DFT results

formula  symmetry  functional  electronic contribution to the dielectric constant  ε$_{ion}$  refractive index (RI)  birefringence Δn  sub-bandgap reflectance  optical polarizability [Å³ per formula unit]
Al$_3$AsSe$_3$  Cm  r2SCAN and r2SCAN+rVV10  6.07  2.58  2.46  0.026  0.178  25.4